compound  symmetry  system  theory  result
Mn4Co2GaSi  P-4m2  -  PBEsol+DMFT  largest persistent d-electron local moment in the paramagnet 2.717 μ_B; largest instantaneous d-shell magnetic moment 3.067 μ_B
Co3Si  #221  -  PBEsol+DMFT  largest persistent d-electron local moment in the paramagnet 0.474 μ_B; largest instantaneous d-shell magnetic moment 1.497 μ_B; quasiparticle mass enhancement 1.831
MoS8Sn3  #156  -  PBEsol+DMFT  largest persistent d-electron local moment in the paramagnet 0.649 μ_B; largest instantaneous d-shell magnetic moment 1.974 μ_B; quasiparticle mass enhancement 1.565
MnNd2ReSn2  #115  at 3 GPa  PBEsol+DMFT  largest persistent d-electron local moment in the paramagnet 3.107 μ_B; largest instantaneous d-shell magnetic moment 3.348 μ_B